Simulation summary

We ran r2SCAN on Sr2Pt4GaAl3 in P-4m2 and found that its dNN(Pt–Al) is 2.52 Å, its dNN(Pt–Ga) is 2.57 Å and its dNN(Sr–Pt) is 3.32 Å.

We ran r2SCAN on Pd6MgSb in P4/mmm, No. 123 and found that its theoretical VBM–CBM gap is 0.00 eV.

We ran r2SCAN on OsKRb2O4 in I4/mmm, No. 139 and found that its magnitude of CQ(K) is 5.95 MHz, its highest nuclear quadrupole resonance frequency of potassium is 3.04 MHz, its electric field gradient (EFG) Vzz at oxygen nuclei is 10.1 ×10²¹ V/m², its ηQ(O) is 0.21, its magnitude of CQ(O) is 6.23 MHz and its highest nuclear quadrupole resonance frequency of oxygen is 1.85 MHz.

When AlInAu2Sr in I-4m2, No. 119 is calculated with r2SCAN, the electric field gradient (EFG) Vzz at strontium nuclei is 4.38 ×10²¹ V/m², the ηQ(Sr) is 0.00, the magnitude of CQ(Sr) is 32.3 MHz, the highest nuclear quadrupole resonance frequency of strontium is 5.39 MHz, the electric field gradient (EFG) Vzz at indium nuclei is -2.63 ×10²¹ V/m² and the ηQ(In) is 0.00.

When ZnMg2Si2 in P-1, No. 2 is calculated with r2SCAN, the elastic stiffness C24 is -18.8 GPa, the elastic stiffness C25 is 1.1 GPa, the elastic stiffness C26 is -1.9 GPa, the elastic stiffness C34 is 13.0 GPa, the elastic stiffness C35 is 7.0 GPa and the elastic stiffness C36 is -2.3 GPa.

We ran HSE06 on ZrTlLiF6 in P-31c, No. 163 and found that its theoretical VBM–CBM gap is 6.70 eV.

When Al3Pt4Ca2Ge in P-4m2, No. 115 is calculated with r2SCAN, the real part of the dielectric constant at a wavelength of 633 nm is -8.1 and the absorptive part ε2 of the complex permittivity for 633 nm light is 15.

We ran r2SCAN on PtSr in Cmcm, No. 63 and found that its DOS at the Fermi level is 0.14 per eV per atom.